Simulation summary

tetragonal lead titanate, neutral Pb vacancy defect (VPb), +2% biaxial strain in the (001) plane, 40-atom supercell | optB88-vdW | computed widest gap near the Fermi level: 1.814 eV | computed gap between filled and empty levels: 0.000 eV
CuPt-ordered GaP$_{0.5}$As$_{0.5}$ | PBEsol+D3 | computed band gap: 1.00 eV; vs experimental value: GaP0.5As0.5 (alloy, F-43m): band gap 2.05 eV
ordered ZnSi$_{0.25}$Ge$_{0.75}$N$_{2}$ [P1, #1] | GLLB-SC | computed band gap: 3.82 eV
MgZn2O3 [Pmm2], La substituting for Mg, 1 in 8 | r2SCAN meta-GGA | substitution energy: 0.11 eV
ZrSnS4 [P2/m], sheet, 3 layers | revPBE (remark: doubtful: the gap is so narrow that the bands may be crossed or inverted) | computed smallest direct gap: 0.846 eV
HfSn$_{2}$SSe$_{5}$ [Cm, #8], ultrathin sheet, 2-layer | r²SCAN+D3(BJ) | electron affinity: 5.55 eV
Mo-Re-Ni compound MoReNi$_{4}$ [C2/m, #12], (100) surface plane, 15.3 Å thick layer | GGA-PBEsol | work function: 4.69 eV
ordered CdSe$_{0.5}$Te$_{0.5}$ [P3m1, #156] | PET-MAD-S 1.6 (machine-learned potential) | volume: 32.0 Å³/atom
(111) cubic magnesium germanide surface, 11.0 Å thick layer | WC (remark: doubtful: it includes the strain energy of another functional's geometry) | surface energy: 0.64 J/m2
Co-Cu compound CoCu [R-3m, #166], neutral Co vacancy defect (VCo), 32-atom supercell | GGA-PBEsol | density of states within about 0.4 eV of the Fermi level: 0.964 states/eV per atom | spin polarisation near the Fermi level: -64.61 % | net spin moment of the cell: 23.89 μB | largest spin moment on one atom: 1.620 μB
TiTaC2 [P4/mmm] | optB88-vdW (remark: doubtful: it includes the strain energy of another functional's geometry) | energy of formation: -0.96 eV/atom
FeNiB$_{2}$ (iron nickel boride) [Amm2, #38], (010) surface plane, 8.6 Å thick layer | GGA-PBEsol | density of states within about 0.2 eV of the Fermi level: 0.573 states/eV per atom | spin polarisation near the Fermi level: -24.29 % | largest spin moment on one atom: 1.826 μB
ordered Sn$_{0.5}$Ge$_{0.5}$Se [Pmc2$_{1}$, #26], ultrathin sheet, 2-layer | rSCAN (remark: doubtful) | ionization energy: 5.13 eV
PtPdSe$_{4}$ (platinum palladium selenide) [P2$_{1}$/c, #14], Au on the Pd site (AuPd), on 1 of 4 sublattice sites | rev-vdW-DF2 | substitution energy: 1.06 eV
PtNiGeSi [Pmn21], (100) surface, 3.6 Å film | SevenNet-0 (machine-learned potential) | surface energy: 1.03 J/m2
NbWS2Se2, As substituting for Se (next to 2 Nb and 1 W) in a sheet, under +1.6% of biaxial strain in its plane, 12.5% As | GGA-PBE (remark: doubtful) | work function: 5.45 eV